Calculated properties

According to hybrid DFT (HSE06), rhombohedral LuBiMg<sub>2</sub>O<sub>6</sub> (space group R3, #146) has a computed direct gap E<sub>g</sub>^dir of 3.16 eV.

At the hybrid DFT (HSE06) level, Tb7As3Se6 (space group P-31m) (remark: 4f levels left out) shows a computed direct gap E<sub>g</sub>^dir of 1.83 eV and a computed electronic band gap E<sub>g</sub> with SOC included of 0.64 eV.

According to hybrid DFT (HSE06), tetragonal ZnBeSi<sub>2</sub>N<sub>4</sub> (space group I-4, #82) has a computed direct gap E<sub>g</sub>^dir of 4.97 eV, a crystal density of 4.18 g/cm3 and an energy above the convex hull of competing phases of 58 meV atom⁻¹.

According to hybrid DFT (HSE06), orthorhombic ordered In<sub>0.5</sub>Al<sub>0.5</sub>Cl<sub>2</sub> (space group Pnma, #62) has a computed direct gap E<sub>g</sub>^dir of 4.97 eV and a computed electronic band gap E<sub>g</sub> with SOC included of 4.88 eV.

At the hybrid DFT (HSE06) level, rhombohedral Mg<sub>11</sub>Al<sub>6</sub>Ti<sub>6</sub>O<sub>32</sub> (space group R-3m, #166) shows a computed direct gap E<sub>g</sub>^dir of 4.97 eV, a crystal density of 3.60 g/cm3 and an energy above the convex hull of competing phases of 50 meV atom⁻¹.

According to hybrid DFT (HSE06), cubic BiSb<sub>3</sub>O<sub>6</sub> (space group P4<sub>3</sub>32, #212) has a computed direct gap E<sub>g</sub>^dir of 3.78 eV.

According to r²SCANh, tetragonal Sr<sub>4</sub>Bi<sub>2</sub>Te (space group I-42d, #122) has a computed direct gap E<sub>g</sub>^dir of 1.85 eV, a computed electronic band gap E<sub>g</sub> with SOC included of 1.38 eV, a crystal density of 5.76 g/cm3 and an energy above the convex hull of competing phases of -16 meV atom⁻¹.

According to hybrid DFT (HSE06), SiS (space group Cmcm) has a computed direct gap E<sub>g</sub>^dir of 0.88 eV.